First-principles data

C54 TiSi₂ (Fddd), ε_biax = -1% in the (001) plane / DFT-PBEsol / longest distance from Si to its first shell of neighbours: 2.741 Å / strain normal to the (001) plane: 0.249 %